Computed values

With DFT-r2SCAN, we obtain for the monoclinic K2SrCd2O4 (010) surface [C2/m, monoclinic] (7.4 Å film) an ionisation energy of 4.06 eV.

Calculations on a sheet of tetragonal YBiO2I2 [P4mm, tetragonal] (1 layer) with r2SCAN+D3(BJ) (remark: doubtful) yield an ionisation energy of 6.50 eV.

With DFT-HSE06, we obtain for the orthorhombic Fr4RbBr5 (010) surface [Immm, orthorhombic] (14.5 Å film) an ionisation energy of 6.35 eV.

Calculations on the tetragonal ordered AgCl0.5Br0.5 (110) surface [I-42d, tetragonal] (6.4 Å film) with MS2 yield an ionisation energy of 6.44 eV.

Calculations on the monoclinic Cs2PbZn2S4 (010) surface [C2/m, monoclinic] (8.1 Å film) with PBEsol+D3(BJ) yield an ionisation energy of 4.04 eV.

With HSE03, we obtain for a sheet of trigonal cadmium(II) iodide [P-3m1, trigonal] (3 layers) an ionisation energy of 6.87 eV.

Calculations on the (110) surface of Rb3BAs2 [C2/c] (13.0 Å film) with HISS yield an ionisation energy of 3.11 eV.

Calculations on a sheet of monoclinic BiSb3Te6 [Pm, monoclinic] (1 layer) with rev-vdW-DF2 yield an ionisation energy of 5.27 eV.

Calculations on the (100) surface of Ba2TbNbO6 [I4/m] (8.9 Å film) with DFT-HSE06 yield an ionisation energy of 5.85 eV.

With DFT-r2SCAN, we obtain for the cubic Fr2NiCl6 (110) surface [Fm-3m, cubic] (7.3 Å film) an ionisation energy of 6.93 eV.

Calculations on the monoclinic ScGa2AlO6 (001) surface [C2/c, monoclinic] (5.2 Å film) with DFT (LDA) yield an ionisation energy of 7.37 eV.

With DFT-PBEsol, we obtain for the trigonal BaMgAsH (11-20) surface [P3m1, trigonal] (4.5 Å film) an ionisation energy of 3.55 eV.